formula, method, remark, diffusion barrier of the Cl_AuV_Au pair [eV]
Cl diffusion in fcc Au (bulk), r2SCAN, this method missed its lab check, 0.74